First-principles data

Compound & Symmetry & Case & Theory & Surface formation energy [J m⁻²] \\
\hline
(101)-oriented orthorhombic Al$_2$Co$_3$B$_2$ surface & Cmmm & - & r2SCAN & 1.80 \\
Li6Au & Cmcm & (001) surface & PBEsol & 0.57 \\
(017)-oriented orthorhombic Cu$_4$Pr$_3$Si$_4$ surface & Immm & - & r2SCAN & 1.28 \\
(110)-oriented orthorhombic GaIn$_2$Na surface & Pnma & - & r²SCAN+rVV10 & 0.63 \\
(100)-oriented inverse perovskite InTi$_3$C surface & - & - & r2SCAN & 1.98 \\
(010)-oriented orthorhombic CaGe surface & Cmcm & - & r2SCAN & 0.53 \\
(011)-oriented orthorhombic OsCs$_2$O$_5$ surface & Fmm2 & - & r2SCAN & 0.17 \\
(11$\bar{2}$0)-oriented hexagonal CoZr$_6$As$_2$ surface & P$\bar{6}$2m & no spin & r2SCAN & 1.65 \\